A neutral Mg vacancy (next to 1 Ca, 5 Mg and 4 Rh) in CaMg8Rh4 (space group C2/m) (26-atom cell, from the pure elements) was studied in HSE06 (remark: doubtful: it includes the strain energy of another functional's geometry), where its energy of formation equals 0.74 eV. Within optB88-vdW, NbMo3S4Se4 (space group Pmm2) is found to have a density of states N(E) averaged over approximately E_F ± 0.4 eV of 0.344 states/eV per atom. Within HSE12, the (110) surface plane of CsRbTe3 (space group Cmc21, #36) (20.5-Å-thick slab) is found to have a calculated E_g (direct) of 1.700 eV. Within BEEF-vdW, a neutral Pt vacancy in FePtNi2 (space group P4/mmm) (32-atom cell, from the pure elements) (remark: doubtful: it includes the strain energy of another functional's geometry) is found to have an energy of formation of 1.93 eV. IrSiTe (space group P21/c) was studied in PET-OMat-S (machine-learned potential), where its enthalpy of formation equals -0.50 eV per atom. MnSn2Y6 (space group P-62m, #189) was studied in HSE06, where its calculated VBM–CBM gap equals 0.00 eV. Within HSE06, Ag2CaN2Rh2Sr3 (space group Fmmm, #69) is found to have a mean atomic volume of 21.7 Å³/atom. Co4P4Se3Te (space group Pc, #7) was studied in evGW@r2SCAN, where its calculated VBM–CBM gap equals 1.40 eV. Within PBEsol, V_B[0] (3-fold site) in AlB4Mn3 (space group Pmmm, #47) (32-atom supercell) is found to have a density of states N(E) averaged over approximately E_F ± 0.4 eV of 0.565 states/eV per atom, a spin polarization P close to the Fermi level of 17.42 %, a net spin magnetisation per cell of 6.768 μB and a maximum spin magnetic moment on a single atom of 1.377 μB. Within PBEsol, the (100) surface of Cr5Co (space group Cmmm) (7.9 Å film) (remark: doubtful) is found to have a density of states N(E) averaged over approximately E_F ± 0.2 eV of 1.154 states/eV per atom, a spin polarization P close to the Fermi level of 13.59 % and a maximum spin magnetic moment on a single atom of 1.613 μB. The (110) surface plane of CoFe4NiPt2 (space group P4mm, #99) (5.7-Å-thick slab) was studied in r²SCAN (remark: doubtful), where its spin polarization P close to the Fermi level equals -43.77 %. Within vdW-DF-C09, Ti substituting for Sr in tetragonal SrHfO3 (space group I4/mcm) (1 in 8) is found to have a net spin magnetisation per cell of 2 μB and a maximum spin magnetic moment on a single atom of 1.750 μB. Within BEEF-vdW, V_Al[0] (4-fold site) in Al4CoIr2La (space group R-3m, #166) (32-atom supercell, referenced to the pure elements) is found to have an energy of formation of 2.35 eV. Within PBEsol, a neutral Y interstitial in Y4InS2 (space group P21/m) (28-atom cell) is found to have a density of states N(E) averaged over approximately E_F ± 0.4 eV of 0.646 states/eV per atom. V_H[0] in tetragonal antiperovskite ClHLi2O (40-atom supercell, referenced to the pure elements) was studied in r2SCAN+D3(BJ), where its energy of formation equals 2.82 eV. Within HSE06, the (100) surface plane of MnSn2Te4 (space group C2/m, #12) (20.3-Å-thick slab) is found to have a vacuum work function of 4.70 eV. P_N (4-fold site) in Hf4N5 (space group I4/m, #87) (1 out of 20) was studied in vdW-DF (remark: doubtful: it includes the strain energy of another functional's geometry), where its energy of substitution equals 2.65 eV. Within HSEsol, a thin (010)-oriented layer of FTl (approximately 9 Å thick) is found to have a calculated E_g (direct) of 4.316 eV. Within HSE06, BiSb3Y4 (space group I4/mmm, #139) is found to have a calculated VBM–CBM gap of 0.00 eV. The (010) surface plane of AgCuNiSn (space group Ama2, #40) (4.5-Å-thick slab) was studied in r²SCAN, where its density of states N(E) averaged over approximately E_F ± 0.2 eV equals 0.459 states/eV per atom. Within LDA, the (10-10) surface plane of Al3Ge2PtY3 (space group P-62m, #189) (12.0-Å-thick slab) (remark: doubtful: it includes the strain energy of another functional's geometry) is found to have a surface energy σ of 1.36 J/m2. A neutral Al vacancy in ScRhGaAl4 (space group P4/mmm) (28-atom cell, from the pure elements) was studied in MS-B86bl (remark: doubtful: it includes the strain energy of another functional's geometry), where its energy of formation equals 1.83 eV. Within PBEsol, the (100) surface plane of FeNi6 (space group I4/mmm, #139) (3.7-Å-thick slab) is found to have a vacuum work function of 4.53 eV. Within HSE06, the (110) surface of Ru4GeSi3 (space group P4/mmm) (4.1 Å film) is found to have a density of states N(E) averaged over approximately E_F ± 0.2 eV of 0.444 states/eV per atom.